Computed values

tetragonal Ge4S3Se (space group I4/mmm) / DFT (PBEsol) / E_form -0.28 eV atom⁻¹
trigonal Ca2OsO6 (space group P-3) / HSE06 hybrid DFT (remark: doubtful) / hole conductivity effective mass (directional harmonic mean) 0.825 m_e